Simulation summary

## gas-phase reaction Al(N(CH3)2)2(EtCp) → Al(N(CH3)2)(EtCp) + N(CH3)2
ωB97M(2)//PBE0-D3(BJ) results
remark: not checked against measurements
Δ$_r$H(298 K): 361.1 kJ/mol

## gas-phase reaction TaF5(NCMe) → TaF5 + MeCN, NCMe: acetonitrile
r2SCAN-D4//PBE0-D3(BJ) results
remark: not checked against measurements
enthalpy of bond dissociation at 298 K: 89.1 kJ/mol

## reaction Al(CH3CH(CH2)CH3)(CH2CHCH2)* → Al(CH3CH(CH2)CH3)* + CH2CHCH2* on Al/Ir-terminated IrAl(110)
harmonic transition-state theory on r2SCAN+rVV10//rev-vdW-DF2 results
remark: the same calculation in rev-vdW-DF2 missed its lab check on barriers
log₁₀ of the forward rate constant k$_f$ (s⁻¹) at 200 °C: 10.0
log₁₀ of the forward rate constant k$_f$ (s⁻¹) at 300 °C: 10.5
log₁₀ of the forward rate constant k$_f$ (s⁻¹) at 400 °C: 10.9
log10 of the reverse rate constant in s⁻¹ at 300 °C, per site at unit coverages: 5.6

## the gas-phase reaction AlHF2 → AlF + HF
optB88-vdW//PBE0-D3(BJ) results
remark: the same calculation in ωB97M-V missed its lab check on main-group barriers
activation enthalpy ΔH‡ at 298 K, one step: 280.5 kJ/mol

## reaction BH$_2$I(g) + e⁻ → BH$_2$⁻(g) + I(g)
PBE0-D3(BJ)//ωB97X-D3(BJ) results
remark: not checked against measurements; a ground state's spin is unsure
thermodynamic threshold (T = 0 K): 3.32 eV

## a parallel bilayer of PtSe2 in AbC BcA stacking, sites lettered from the bottom, anions in capitals
rev-vdW-DF2 results
remark: not checked against measurements; sensitive to the choice of valence shells
stacking energy relative to AbC AbC: 54.52 meV per unit cell
vertical distance between the nearest atomic planes of adjacent layers: 3.055 Å

## an adlayer of PhEt on Mo(110), 1.12 nm² cell, PhEt: ethylbenzene
RPBE//rev-vdW-DF2 results
remark: not checked against measurements; a forced packing, past saturation
mean adsorption energy per adsorbate at 3.6 per nm² (negative values mean binding): 1.25 eV

## gas-phase ion-pair formation e⁻ + InH2(NMe3) → InH(NMe3)⁺ + H⁻ + e⁻
CCSD(T)//ωB97X-D3(BJ) results
remark: not checked against measurements
thermodynamic threshold (T = 0 K): 7.65 eV

## formation of the NH$_2$⁺ fragment ion via e⁻ + Y(NH$_2$) → Y + NH$_2$⁺ + 2e⁻ in the gas phase
r2SCAN-D4//ωB97X-D3(BJ) results
remark: not checked against measurements; an atom's spin-orbit lowering may be too small
thermodynamic threshold (T = 0 K): 15.00 eV

## α-Al2O3 (R-3c), N on O's site, charge +2, spin 1/2, about C1 symmetry, nucleus: Al with 5 O at 1.85 to 1.99 Å and 1 N at 1.96 Å, 1.96 Å from the atom with the most spin
HSE06 hybrid DFT results
²⁷Al nuclear quadrupole coupling constant (NQCC): 4.33 MHz
η$_{EFG}$: 0.75
spin density integrated over the atom's Voronoi cell: -0.004 electrons
net s-electron spin within the atom's projector augmented-wave sphere: -0.002 electrons
local p-channel spin population (PAW-sphere projection): -0.004 electrons

## layered hexagonal (held flat) AlN with Lu on 8.33% of the cation sites, clamped to the wurtzite phase's (0001) plane at -3% biaxial strain, one quasi-random Al44Lu4N48 cell
DFT (PBEsol) results
remark: not checked against measurements
a: 3.070 Å
cell parameter c: 4.669 Å

## otherwise Br-passivated Si(001)-2×1 surface, reaction Si2H6(g) → Si2H5* + H* (dissociative adsorption) at the two atoms of one dimer (bare Si and bare Si), 2.36 nm² cell
r2SCAN+rVV10 results
remark: this method missed its lab check on barriers
activation energy from the adsorbed state: 0.17 eV
saddle-point energy relative to the separated reactants: -0.43 eV
barrier for the reverse reaction: 2.02 eV
overall activation energy, largest rise from any state to a later one: 0.17 eV

## pseudomorphically strained Ti thin film on an adsorbate-free Ta-terminated θ-TaN(0001) substrate
r2SCAN+rVV10 results
in-plane biaxial strain relative to the film's own bulk hcp (0001) (positive = tensile): 0.1 %

## loss of one I atom from adsorbed AlCl2I to the surface, forming AlCl2* and I*, on Al-terminated Al3Ta(110)
rev-vdW-DF2 results
remark: this method puts whole depositions too far uphill
reaction energy for separately adsorbed reactants and products: 0.35 eV

## Co-Al compound CoAl (Pm$\bar{3}$m, #221), point defect F$_{\mathrm{i}}$, most stable site, F next to 2 Al and 2 Co, F taken from F2 gas
r2SCAN+rVV10 on rescaled r2SCAN geometries results
remark: not checked against measurements; run without spin, though r2SCAN would give the crystal moments
dissolution energy neglecting zero-point vibrations: 1.38 eV
ZPE-corrected solution energy (ZPE from r2SCAN): 1.42 eV

## SiHI$_3$(ads) on Si-terminated MoSi$_2$(112), tetragonal phase
r2SCAN+rVV10//rev-vdW-DF2 results
remark: the same calculation in rev-vdW-DF2 missed its lab check on binding energies; a pose with a barely broken bond is lower; some starts fell apart, so it may be short-lived
harmonic Gibbs free energy of adsorption at 10 Pa and 200 °C: 0.57 eV
harmonic Gibbs free energy of adsorption at 10 Pa and 300 °C: 0.84 eV
harmonic Gibbs free energy of adsorption at 10 Pa and 400 °C: 1.10 eV

## amorphous Ga2O3, O atom (bonded to 3 Ga; to 2 Ga without the defect; 3.02 Å from the defect) at an O vacancy holding one H (charge -1; as H on metal; the missing O was bonded to 3 Ga; nearest metals Ga at 1.7 Å, Ga at 1.9 Å, Ga at 2.3 Å, Ga at 3.4 Å and Ga at 3.6 Å)
HSE06 on r2SCAN geometries results
remark: such values missed their lab check; a learned potential made the glass; metals trap two of the electrons, and in HSE06 such forms are almost never as stable as charge +1; the sign means little, as η is near 1
electric quadrupole coupling constant C_Q of the O-17 nucleus: -5.43 MHz

## the reaction SiClOH* → OH* + SiCl* on Si-terminated Mo5Si3(110)
harmonic transition-state theory on rev-vdW-DF2 results
remark: this method missed its lab check on barriers
log₁₀ of the forward rate constant k$_f$ (s⁻¹) at 200 °C: 3.1
log₁₀ of the forward rate constant k$_f$ (s⁻¹) at 300 °C: 4.7
log₁₀ of the forward rate constant k$_f$ (s⁻¹) at 400 °C: 5.9
log10 of the reverse rate constant in s⁻¹ at 300 °C, per site at unit coverages: 7.0

## gas-phase reaction Ru(CH2CHCH2)2(cod) → Ru(CH2CHCH2)(cod) + CH2CHCH2, cod: 1,5-cyclooctadiene
ωB97M-V//PBE0-D3(BJ) results
remark: not checked against measurements; unsure, as CCSD(T) disagrees
Δ$_r$H(298 K): 246.6 kJ/mol

## gaseous Fe(C4H6)(CO)3, name: (butadiene)tricarbonyliron
B2GP-PLYP-D3(BJ)//ωB97X-D3(BJ) results
remark: not checked against measurements; the double hybrid and the other functionals disagree; spin-contaminated
AEA (anion rearranges): -0.55 eV
vertical detachment energy of the isomerized anion: 1.77 eV

## low-density a-SiO$_2$, one triplet O2 molecule, at one cell's bottleneck, centred 3.19 Å from the nearest atom of the undisturbed glass, closest contact O to O 3.19 Å
r2SCAN on r2SCAN+rVV10 geometries results
remark: not checked against measurements; the glass is a bond-switching model; the search can miss sites where the gas takes an electron or reacts; what the saddle joins is unconfirmed; the top is approximate, as no saddle converged
gas permeation barrier, taken as the maximum insertion energy along the easiest path through the glass with respect to the free gas: -0.05 eV
E$_{TS}$ − E$_{min}$ for diffusion (TS: highest point of the easiest path through the glass, min: lowest-energy site): 0.05 eV

## elementary step Ir(CH$_2$CCH$_2$)* + * → Ir* + CH$_2$CCH$_2$* on Ir(111)
r2SCAN+rVV10//rev-vdW-DF2 results
remark: the same calculation in rev-vdW-DF2 missed its lab check
activation energy (E$_a$) relative to the adsorbed reactant state: 0.61 eV

## hexagonal GaN, point defect Sn$_{\mathrm{Ga}}$
r2SCAN meta-GGA results
QTAIM charge of the Sn atom with the defect in the +1 charge state: 2.08 e

## Ti substituting for Ni at the Σ3 (112)[1-10] symmetric tilt grain boundary in CsCl-type NiAl, one solute atom per 0.80 nm²
RPBE results
remark: not checked against measurements
change in Griffith work of interfacial separation per solute atom (Rice-Wang, negative if embrittling), solute at the energetically preferred site on either fracture surface: -0.18 eV